| Compound | Case | Functional | Remark | Log10 of the net rate per site in s⁻¹, ignoring competing reactions (150 °C) | Log10 of the net rate per site in s⁻¹, ignoring competing reactions (250 °C) | Log10 of the net rate per site in s⁻¹, ignoring competing reactions (350 °C) | Log10 of the net rate per site in s⁻¹, ignoring competing reactions (450 °C) |
|---|---|---|---|---|---|---|---|
| α-cristobalite SiO2(101) with 4.9 Cl per nm² | reaction Cl* + BuSH → SBu* + HCl (BuSH = butanethiol), 1.63 nm² cell, gas at 10 Pa | transition-state theory on ωB97M-V//r2SCAN+rVV10 | r2SCAN+rVV10 missed its lab check on sticking probabilities | -14.6 | -12.1 | -10.3 | -9.0 |